Simulation summary

1. ZnInGaO4 (R3m), interstitial F, ordered model, charge -1, no free-carrier scattering, averaged over directions: HSE06 (partly with r²SCAN force constants) + T-matrix and Boltzmann transport (remark: the same calculation in r2SCAN missed its lab check on dopants that give free carriers; the defect's scattering is probably a little low; the real, disordered material conducts heat much less well) kL (300 K, defect conc. 1e17 cm⁻³) 25.4 W m⁻¹ K⁻¹, kL (300 K, defect conc. 1e18 cm⁻³) 25.3 W m⁻¹ K⁻¹, phonon contribution to the thermal conductivity at 300 K with 1 × 10¹⁹ defects per cm³ 24.8 W m⁻¹ K⁻¹, lattice thermal conductivity at 300 K for a defect concentration of 1 × 10²⁰ cm⁻³ 21.2 W m⁻¹ K⁻¹, phonon thermal conductivity at 300 K and a defect density of 1 × 10²¹ cm⁻³ 12.9 W m⁻¹ K⁻¹